PBE gives MgTi<sub>2</sub>B<sub>2</sub>N<sub>2</sub> (space group No. 166) a net magnetic moment of 0.0 μB per atom. r2SCAN+rVV10 gives La<sub>8</sub>Mg<sub>3</sub>Al<sub>2</sub>Si<sub>7</sub> (space group No. 6) a net magnetic moment of 0.0 μB per atom. r2SCAN predicts that PdCu<sub>4</sub>Zn<sub>2</sub>Sn (space group No. 160) has a net magnetic moment of 0.0 μB per atom. r2SCAN gives BiMgF<sub>7</sub> (space group No. 15) a net magnetic moment of 0.0 μB per atom. r2SCAN+rVV10 predicts that CsZrSe<sub>2</sub> (space group No. 166) has a net magnetic moment of 0.0 μB per atom. r2SCAN+U gives PbCo(TeO3)2 (space group P21) a net magnetic moment of 0.0 μB per atom. HSE06 gives tetragonal calcium titanate perovskite a net magnetic moment of 0.0 μB per atom. r2SCAN gives Fe<sub>3</sub>Ir<sub>2</sub> (space group No. 83) a net magnetic moment of 2.3 μB per atom. r2SCAN predicts that BaGdNaO6W (space group F-43m) has a net magnetic moment of 0.7 μB per atom. r2SCAN+rVV10 gives 1T-palladium disulfide (space group No. 164) a net magnetic moment of 0.0 μB per atom. r2SCAN gives UAs<sub>2</sub> (uranium diarsenide) (space group No. 129) a net magnetic moment of 0.0 μB per atom. PBE predicts that SrSO4 (space group Cmcm) has a net magnetic moment of 0.0 μB per atom. r2SCAN gives Li<sub>6</sub>Fe<sub>3</sub>Sc<sub>5</sub>S<sub>14</sub> (space group No. 156) (remark: the magnetic order is undecided) a net magnetic moment of 0.1 μB per atom. r2SCAN predicts that Mn<sub>2</sub>TaAl (space group No. 225) has a net magnetic moment of 1.1 μB per atom. r2SCAN+rVV10 gives CoCl<sub>2</sub> (cobalt chloride) (space group No. 205) a net magnetic moment of 0.0 μB per atom. HSE06 predicts that NaYO<sub>2</sub> (sodium yttrium oxide) (space group No. 15) has a net magnetic moment of 0.0 μB per atom.